Simulation summary

Compound & Case & Functional & Shortest bond from adsorbate Cl to surface Y [Å] & Shortest bond from adsorbate W to surface O [Å] & Largest change in W-Cl bond length on adsorption [Å] \\
\hline
WCl5 adsorbed on fluorinated bixbyite Y2O3(111), with 3.1 bridging F per nm² & coverage 0.52 per nm², intact & r²SCAN+rVV10 & 2.75 & 1.84 & 0.340 \\